{"compound": "Na3HgF7", "space_group": "P1", "method": "DFT-HSE06", "calculated band gap [eV]": 1.36}
{"compound": "Y2Co17", "space_group": "R-3m", "experiment": "saturation moment per atom 1.42 μB (Th2Zn17 type)", "method": "DFT-r2SCAN", "magnetic moment [μB/atom]": 1.52}
{"compound": "Ga2O7Ti2", "space_group": "P2_1/c", "method": "r2SCANh", "electronic permittivity": 3.75, "lowest optical vibration at Γ [cm⁻¹]": 42, "highest vibration at Γ, with the longitudinal shift [cm⁻¹]": 1037}
{"compound": "CaSnO3", "space_group": "R-3", "method": "r2SCANh", "electronic permittivity": 3.44, "lowest optical vibration at Γ [cm⁻¹]": 161, "highest vibration at Γ, with the longitudinal shift [cm⁻¹]": 665}
{"compound": "Pd4Se", "space_group": "P-421c", "method": "DFT-r2SCAN", "volume [Å³/atom]": 15.8}
{"compound": "B2FeMn2", "space_group": "P4/mbm", "method": "time-dependent r2SCAN", "main peak of electron energy loss by TDDFT [eV]": 25.3}
{"compound": "AgGaSe4Sn", "space_group": "I-4", "method": "AMSET without the carriers' screening of phonons (r2SCAN's bands fitted to HSE06's, with spin-orbit coupling)", "share of polar phonons in the pure crystal's scattering of holes at 600 K [%]": 92, "ratio of the best axis's peak power factor with holes at 600 K by AMSET to the worst axis's at that doping": 1.1, "peak power factor with holes at 600 K by AMSET along the best axis [μW/(cm K²)]": 8.7, "conductivity with 10¹⁹ holes per cm³ at 600 K by AMSET [S/cm]": 10, "mobility with 10¹⁹ holes per cm³ at 600 K by AMSET [cm²/(V s)]": 6}
{"compound": "chalcopyrite zinc tin diarsenide", "system": "gap: own", "method": "Meep, on r2SCAN+rVV10", "mask's difference in best focus between two pitches [nm]": 10.9, "contrast of the mask's dense lines [%]": 92.0}